Calculated properties

## WTiC₂ in P6̄m2, no. 187
DFT-PBEsol results
density of states within about 0.4 eV of the Fermi energy: 0.377 states/eV per atom